DFT results

In the lab, SeSn (Pnma) shows a work function of 3.9 eV. a NaCl-type SeSn(1 1 0) slab (film thickness 10.5 Å) was studied in revTPSS, where its electron work function equals 4.17 eV.
Within EV93, a cubic AlAuTi(1 1 0) slab in F-43m (film thickness 12.8 Å) is found to have an electron work function of 3.62 eV.
a hexagonal Ir3Nb(0001) slab in P63/mmc (film thickness 8.9 Å) was studied in r2SCAN, where its electron work function equals 5.37 eV.
Within HSE06, a tetragonal Br4Cs2I2Tc(1 0 0) slab in I4/mmm (film thickness 15.5 Å) is found to have an electron work function of 5.77 eV.
A (110)-oriented slab of AlCa2Sr (approximately 8 Å thick, indexed in the unit cell of the ordered structure) was studied in r2SCAN, where its electron work function equals 2.91 eV.
Within PBEsol, the (100) surface of Sc3InN4 in Pmmn (8.0 Å film) is found to have an electron work function of 3.72 eV.
The (110) surface of Pt2ZnSi2 in C2/m (16.5 Å film) was studied in HSE06, where its electron work function equals 4.90 eV.
Within LDA, a two-dimensional structure of orthorhombic MoNbSe3Te in Pmn21 (3-layer) (remark: doubtful) is found to have an electron work function of 5.71 eV.
A (001)-oriented slab of Ag4Cu5 (thickness ≈ 12 Å, indexed as {531} in the underlying cubic cell, Al substituted for the outermost Ag) was studied in r2SCAN, where its electron work function equals 4.37 eV.
Within TASK, the (100) surface of UIr2Si2 in P4/nmm (4.1 Å film) (remark: not the ground state; doubtful) is found to have an electron work function of 3.29 eV.
a triclinic LaO2(1 0 0) slab in P-1 (film thickness 8.8 Å) was studied in r2SCAN, where its electron work function equals 4.95 eV.
Within r2SCAN+SOC, an orthorhombic Ir5V(0 1 0) slab in Cmmm (film thickness 11.4 Å) is found to have an electron work function of 5.10 eV.
a hexagonal AsPdSr(11-20) slab in P63/mmc (film thickness 8.5 Å) was studied in BLYP, where its electron work function equals 3.47 eV.
a rhombohedral AlCu2Ni(11-20) slab in R3m (film thickness 3.9 Å) was studied in r2SCAN, where its electron work function equals 4.47 eV.
a tetragonal Ge6MgRh4(0 0 1) slab in I-42m (film thickness 4.5 Å) was studied in PBEsol, where its electron work function equals 4.93 eV.
A (110)-oriented slab of CuRuZn2 (t ≈ 8 Å, outermost Cu atoms replaced with Ag) was studied in MGGAC, where its electron work function equals 4.67 eV.
an orthorhombic AgCu5(0 1 0) slab in Cmmm (film thickness 10.9 Å) was studied in PBEsol, where its electron work function equals 4.68 eV.
Within PBEsol, a tetragonal CuGa3Ir4(1 0 0) slab in I4/mmm (film thickness 6.4 Å) is found to have an electron work function of 5.10 eV.
Within HSE06, a (001)-oriented slab of Bi2Ni3Te2 (film thickness ~12 Å, plane indexed on the ordered lattice, Sb replacing the outermost Bi atoms) is found to have an electron work function of 4.76 eV.
Within HSEsol, a (10-10)-oriented slab of Au2CaMg (film thickness ~9 Å, plane indexed on the ordered lattice, Pd replacing the outermost Au atoms) is found to have an electron work function of 3.21 eV.
Within PBEsol, the (010) surface of ScZr2Au6 in C2/m (23.0 Å film) is found to have an electron work function of 4.51 eV.
A neutral Ta vacancy defect (v_Ta) (site 1 of 2) in a sheet of MoS10Ta2W2 (30-site supercell) was studied in HSE06, where its electron work function equals 5.87 eV.
Within PBEsol, the (100) surface of CaPdAgSi2 in I-4m2 (6.3 Å film) is found to have an electron work function of 4.19 eV.
Within r2SCAN+D3(BJ)-ATM, an orthorhombic In6YZr5(0 0 1) slab in Immm (film thickness 20.0 Å) is found to have an electron work function of 3.92 eV.
Within r2SCAN, a tetragonal FeNi2Pt(1 0 0) slab in I4/mmm (film thickness 3.6 Å) is found to have an electron work function of 4.86 eV.
a trigonal LaSi2SrZn2(11-20) slab in P-3m1 (film thickness 10.5 Å) was studied in PBEsol, where its electron work function equals 3.51 eV.
Within LDA, the (100) surface of Ta2InSe2S2 in Imm2 (8.5 Å film) is found to have an electron work function of 4.27 eV.
Within r2SCAN+SOC, a rhombohedral AuBi6Pd3Sb2(0001) slab in R-3 (film thickness 11.9 Å) is found to have an electron work function of 4.11 eV.
Within vdW-DF-cx, a substitutional Sb impurity at the Nb site (Sb_Nb) (13-fold site) in a sheet of Nb2Se (1-in-16 replacement) (remark: doubtful) is found to have an electron work function of 4.05 eV.
Within r2SCAN, a rhombohedral Ba2CuPPd6(11-20) slab in R-3m (film thickness 10.2 Å) is found to have an electron work function of 3.62 eV.
a tetragonal AuBaMg2Si(1 0 0) slab in I4mm (film thickness 4.5 Å) was studied in rMS-RPBEl, where its electron work function equals 2.34 eV.
Within r2SCAN, a tetragonal AsFe2Ni(1 0 0) slab in I-4 (film thickness 9.1 Å) is found to have an electron work function of 4.29 eV.